Formula; Symmetry; Case; Functional; Remark; Result
Cd7 Hg1 S7 Se1; Cm, #8; point defect Ga_Cd (site 4 of 5), 1 in 14; r²SCAN; -; substitutional energy 0.93 eV
Cr1 Mn3 V4; P4/mmm, #123; -; PBEsol; -; "single-crystal elastic constant C33 496.9 GPa; single-crystal elastic constant C44 76.12 GPa; Poisson's ratio from the Hill-averaged bulk and shear moduli 0.315; longitudinal wave speed cL in a polycrystal 7.311 km/s; isotropic aggregate VS 3.803 km/s; elastic Debye temperature θD 560.5 K"
CrCdO6I; P312; neutral O vacancy, 27-atom cell, from the pure elements; r²SCAN; not the ground state; formation energy E_f 2.46 eV
Cs2 H6 Ir1 K1; Fm-3m, #225; -; PET-MAD-S 1.6 (machine-learned potential); -; "longitudinal wave speed cL in a polycrystal 2.963 km/s; isotropic aggregate VS 1.709 km/s; elastic Debye temperature θD 217.3 K"
Cs2 F6 Hg1 (110) surface; Fm-3m, #225; 12.8 Å film; mBEEF; doubtful: the cells may be in different spin or electronic states, so their differences needn't come from the stated change; DOS near EF (about ±0.2 eV) 1.017 states/eV per atom
As1 Ni1 Ti2 (001) surface; P21/m, #11; 13.1 Å film; HSE06; doubtful: it includes the strain energy of another functional's geometry; surface energy per unit area 2.07 J/m^2
Pt3 Rh1 Sc3; R-3, #148; point defect Pd_Rh (14-fold site), 1 in 4; HSE06; -; substitutional energy -0.26 eV
Mo2 S5 Te3 V2; P3m1, #156; point defect Sb_Te (site 1 of 3), 1 in 9; r²SCAN; -; "DOS near EF (about ±0.4 eV) 0.344 states/eV per atom; spin polarization near the Fermi level -7.54 %; net spin magnetic moment per cell 5.976 μB; largest on-site spin moment 1.125 μB"